Task: estimate the HSE06 result for B1 zirconium monocarbide.
Answer: electronic density of states near the Fermi level (within about 0.4 eV) 0.108 states/eV per atom

Q: What does PBEsol+DMFT give for monoclinic Zn6CuGaTi4 in #13 (2 + 2 superlattice)?
A: The largest paramagnetic-state d-shell local moment at long times is 0.760 Bohr magnetons, the max. d-shell μ_inst is 1.841 Bohr magnetons and the quasi-particle mass in units of the bare band mass is 1.586.